First-principles data

Q: What does r²SCAN+rVV10 give for the nonpolar Pbcn phase of Hf$_{0.5}$Zr$_{0.5}$O$_{2}$ with 6.25% cation-site Nb and 3.12% anion-site N substitution (σ = 0, single SQS configuration, Hf$_{15}$Zr$_{15}$Nb$_{2}$O$_{62}$N$_{2}$)?
A: The effective coordination number of Nb is 5.1, the average length of bonds to Nb is 1.985 Å, the effective coordination number of Hf is 5.8, the average length of bonds to Hf is 2.083 Å, the effective coordination number of Zr is 5.8 and the average length of bonds to Zr is 2.096 Å.